DFT results

SCAN run on trigonal W2TeSe3 (P3m1) finished: theoretical E_g = 0.99 eV